subsurface interstitial S under the Ir(111) surface, 1.7 S atoms/nm², most stable site up to 2.15 Å deep
functional: rev-vdW-DF2
remark: metastable, as a structure with a displaced host atom lies lower
S vibrational frequency (lowest of three modes, frozen lattice): 223 cm^-1
S vib. freq. (fixed host, 2nd highest of 3 modes): 410 cm^-1
highest of the three vibrational frequencies of S (host atoms fixed): 471 cm^-1

atomic S on the Ru(0001) surface, 1.7 S atoms/nm², most stable site
functional: rev-vdW-DF2
S vibrational frequency (lowest of three modes, frozen lattice): 218 cm^-1
S vib. freq. (fixed host, 2nd highest of 3 modes): 225 cm^-1
highest of the three vibrational frequencies of S (host atoms fixed): 335 cm^-1

S at a subsurface interstitial site of Al-terminated θ-CuAl<sub>2</sub>(001), energetically most favourable site 2.15–5 Å into the slab, at 1.4 S atoms per square nanometre
functional: rev-vdW-DF2
S vibrational frequency (lowest of three modes, frozen lattice): 275 cm^-1
S vib. freq. (fixed host, 2nd highest of 3 modes): 289 cm^-1
highest of the three vibrational frequencies of S (host atoms fixed): 313 cm^-1

S adsorbed on Rh(111), sulfur coverage of 1.8 nm⁻², most stable position
functional: rev-vdW-DF2
S vibrational frequency (lowest of three modes, frozen lattice): 232 cm^-1
S vib. freq. (fixed host, 2nd highest of 3 modes): 237 cm^-1
highest of the three vibrational frequencies of S (host atoms fixed): 347 cm^-1

atomic S on the Cu(111) surface, 2.0 S atoms/nm², most stable site
functional: rev-vdW-DF2
S vibrational frequency (lowest of three modes, frozen lattice): 177 cm^-1
S vib. freq. (fixed host, 2nd highest of 3 modes): 181 cm^-1
highest of the three vibrational frequencies of S (host atoms fixed): 310 cm^-1

subsurface interstitial S under the Mo(110) surface, 1.8 S atoms/nm², most stable site 2.15 to 4.3 Å deep
functional: rev-vdW-DF2
remark: metastable, as a structure with a displaced host atom lies over 1 eV lower
S vibrational frequency (lowest of three modes, frozen lattice): 313 cm^-1
S vib. freq. (fixed host, 2nd highest of 3 modes): 390 cm^-1
highest of the three vibrational frequencies of S (host atoms fixed): 610 cm^-1

Al-terminated RuAl(100) with subsurface interstitial S, most stable subsurface site within 2.15 Å of the surface, 1.4 S per nm²
functional: rev-vdW-DF2
remark: a host atom moved far off its site; metastable, as a structure with a displaced host atom lies over 1 eV lower
S vibrational frequency (lowest of three modes, frozen lattice): 182 cm^-1
S vib. freq. (fixed host, 2nd highest of 3 modes): 261 cm^-1
highest of the three vibrational frequencies of S (host atoms fixed): 467 cm^-1

transition-state structure for S diffusing into NiSi(111) (Ni/Si termination), axes b < a < c, 1.3 S atoms/nm², between its most stable site up to 2.15 Å deep and that 2.15 to 4.3 Å deep
functional: rev-vdW-DF2
remark: the saddle leads to a state with a displaced host atom
S vibrational frequency (lower of two transverse modes, frozen lattice): 201 cm^-1
upper transverse-mode frequency of sulfur in the rigid-lattice approximation: 394 cm^-1